compound  space group  case  experimental value  theory  net magnetic moment μ [Bohr magnetons per atom]
Sc2BiTiO6  No. 146  -  -  HSE06  0.10
FeTe2 (iron ditelluride)  -  (010) surface slab, about 9 Å thick  -  PBEsol  0.31
O'3-sodium nickel dioxide  No. 12  (100) facet, 10.0 Å film  -  r2SCAN  0.25
SnGeCr4Si2Se12  -  isolated sheet  -  LDA  0.60
FeNiC2O6  R-3  -  -  PBEsol  0.60
CoRuSi2  No. 4  -  -  optB88-vdW  0.16
L12 MnNi3  -  (111) facet, 6.1 Å film  -  PBEsol  1.31
Au2MnBa  No. 123  (110) facet, 7.3 Å film  -  PBEsol  1.12
RuFe2  Fmmm  -  -  PBE  1.88
VTaTeSe7  No. 1  -  -  PBE  0.05
PdCo  No. 194  -  PdCo (phase not stated): saturation moment per atom = 1.16 μB  PBEsol  1.12
Al2AgCo  No. 123  -  -  PBEsol  0.13